| Crystal | System | Theory | Remark | Result |
|---|---|---|---|---|
| Ir_Si defect in the topmost plane of the Si-terminated (011) surface of IrSi | lattice constants ordered b < a < c | RPBE on rescaled rev-vdW-DF2 geometries | the same calculation in rev-vdW-DF2 missed its lab check on pure metals; reference state: a whole plane shifted sideways, so it may depend on the slab's size | solute segregation energy (zero at the corresponding site 4.5 Å deep, negative where this site is more stable) -0.58 eV |
| substitutional Ag on one Al site 2.9 Å below the Al-terminated NiAl(100) surface | - | RPBE on rescaled rev-vdW-DF2 geometries | the same calculation in rev-vdW-DF2 missed its lab check on pure metals | solute segregation energy (zero at the corresponding site 5.7 Å deep, negative where this site is more stable) -0.42 eV |